Simulation summary

At the HSE06 at r2SCAN's lattice level, Ti substituting for Zr adjacent to N substituting for O in m-ZrO2 (net charge +3, oxygen site of coordination number 3, defect symmetry C1) shows a mean distance from N to 2 O neighbours (for the defect's N) of 1.419 Å. At the DFT-r2SCAN level, a Sc vacancy defect adjacent to N substituting for O in cubic Sc2O3 (C1 geometry, q = +1) shows a mean distance from N to 2 O neighbours (for the defect's N) of 1.371 Å and a net spin moment of 1 μB.